| compound | symmetry | system | method | remark | ¹¹⁵In isotropic hyperfine constant [MHz] | anisotropic ¹¹⁵In hyperfine interaction constant b (A∥ = a + 2b) [MHz] |
|---|---|---|---|---|---|---|
| bixbyite In2O3 | Ia-3 | pair made of silicon substituting for indium and zinc substituting for indium, charge +1, spin 1/2, on the In site with 6 O at a mean 2.19 Å and the In site with 6 O at a mean 2.19 Å, about C1 symmetry, nucleus: In with 6 O at 2.12 to 2.33 Å, 2.12 Å from the atom with the most spin | PBEsol on HSE06 geometries | a lower, rearranged state exists; the isotropic part lacks core polarization | -104 | -2.45 |